r²SCAN run on Sc2Ni3Ru (#166) finished: width of hyperbolic range = 0.00 eV, mean interband ε2 from 800 to 2500 nm = 58
r²SCAN run on Ca3Ag9Ga2 (Immm) finished: formation energy = -0.20 eV per atom
r²SCAN run on MnAu8 (I4/mmm) finished: largest spin moment within a sphere = 4.37 μB
r²SCAN run on GdScGeH (#139), Gd-155 Mossbauer data finished: isomer shift against a source in SmPd3 (Gd) = 0.57 mm/s
r²SCAN run on Zr13Pt2 (#2) finished: resistivity times mean free path along worst axis = 25.7 ×10⁻¹⁶ Ω m²
r2SCAN shifted to the HSE06 gap run on NaLuZn2F8 (#97) finished: onset of direct absorption at 1 per μm = 7.82 eV, calculated onset above band gap = 0.86 eV, onset of direct absorption at 10 per μm = 8.81 eV, direct absorption at 589 nm = 0.00 per μm, efficiency of an ideal solar cell 0.5 μm thick by direct absorption = 0.0 %
r²SCAN run on Lu5Rh3 (#193) finished: resistivity times mean free path along worst axis = 29.0 ×10⁻¹⁶ Ω m², spin polarisation of current = -16 %
r2SCAN+rVV10 run on Rb2Cd2Te2S (#12) finished: field gradient Vzz (Rb) = 4.36 ×10²¹ V/m², field gradient's asymmetry (Rb) = 0.10, quadrupole coupling size (Rb) = 14.1 MHz, highest NQR line (Rb) = 7.06 MHz, field gradient Vzz (Cd) = -4.84 ×10²¹ V/m², field gradient's asymmetry (Cd) = 0.72
r²SCAN run on Zr2Ir2Au (#127) finished: states at Fermi level with spin-orbit coupling = 0.52 per eV per atom
r²SCAN run on MnNiRuAl (#216) finished: magnetisation = 0.93 T, spin polarisation at Fermi level = 63 %
r2SCAN+U run on Ba2NdCu2NbO8 (#123) finished: nearest neighbours (Nb–O) = 1.96 Å, nearest neighbours (Cu–O) = 1.99 Å, nearest neighbours (Nd–O) = 2.50 Å, nearest neighbours (Ba–O) = 2.83 Å
r²SCAN run on YbMnSi (#62) finished: wavelength (dip in reflectance) = 520 nm, reflectance (dip in reflectance) = 44 %
r2SCAN+rVV10 run on C13H12ClCuN9S (Cmc21) finished: formation energy = -0.06 eV per atom
r²SCAN run on YOs2Si2 (#139) finished: electrons per atom (filled shells, Y 4d) = 2.0, band centre from the Fermi level (filled shells, Y 4d) = -2.85 eV, electrons per atom (filled shells, Os 5d) = 7.3, band centre from the Fermi level (filled shells, Os 5d) = -2.68 eV, electrons per atom (filled shells, Si 3p) = 2.8, band centre from the Fermi level (filled shells, Si 3p) = -4.00 eV
r2SCAN+rVV10 run on KSrTaSe4 (#11) finished: quadrupole coupling size (Sr) = 27.7 MHz, highest NQR line (Sr) = 4.52 MHz, field gradient Vzz (Ta) = -8.56 ×10²¹ V/m², field gradient's asymmetry (Ta) = 0.87, quadrupole coupling size (Ta) = 656 MHz, highest NQR line (Ta) = 129 MHz
r²SCAN run on La6CoAu2N (#14) finished: resistivity times mean free path along worst axis = 36.7 ×10⁻¹⁶ Ω m²
r²SCAN run on Bi2O(SeO4)2 (#2) finished: formation energy = -0.99 eV per atom
r2SCAN with spin–orbit coupling run on AgMg2AlSe4 (I-42m) finished: r2SCAN gap with the coupling = 2.41 eV
r²SCAN run on YAgSe2 (#164) finished: shear modulus = 17.4 GPa, Young's modulus = 47.6 GPa, Poisson ratio = 0.37, density = 6.10 g/cm³, hydrostatic bulk modulus = 60.9 GPa, universal anisotropy index = 3.6; vs observed: YAgSe2 (orthorhombic, AgErSe2 type, P212121): density = 5.79 g/cm³ (X-ray density)
r2SCAN+rVV10 run on Sr6Bi2NSe (P21/c) finished: states at Fermi level with spin-orbit coupling = 0.49 per eV per atom
r²SCAN run on CaAg2Ge2 (#129) finished: absorption of a small sphere in water (400 to 700 nm) = 28 μm²/μm³, absorption of a small sphere in water (700 to 1350 nm) = 4.1 μm²/μm³
r²SCAN run on Fe4Pt5Cu (#123) finished: resistivity times mean free path along worst axis = 16.0 ×10⁻¹⁶ Ω m², spin polarisation of current = 42 %
r²SCAN run on GdScS3 (#62) finished: distance to the next valence band of its spin = 0.10 eV
r²SCAN run on Sr3(BO3)P (P63/mmc) finished: bulk over shear modulus = 1.47, longitudinal sound speed = 5.50 km/s, transverse sound speed = 3.28 km/s, mean sound speed = 3.64 km/s, Debye temperature = 405 K, minimum lattice thermal conductivity = 0.94 W/(m K)